Within r2SCAN+rVV10, Cs2K2Sb2Zn (R-3m) (element: Zn) is found to have a Vzz(Zn) of -14.63 10²¹ V/m², an asymmetry parameter of the electric field gradient at the zinc site of 0.00, a magnitude of CQ for ⁶⁷Zn of 43.16 MHz and a highest ν_NQR of ⁶⁷Zn of 12.95 MHz.

Within r2SCAN+rVV10, hexagonal LiSbZn (P63mc) (element: Zn) is found to have a Vzz(Zn) of 0.77 10²¹ V/m², an asymmetry parameter of the electric field gradient at the zinc site of 0.00, a magnitude of CQ for ⁶⁷Zn of 2.27 MHz and a highest ν_NQR of ⁶⁷Zn of 0.68 MHz.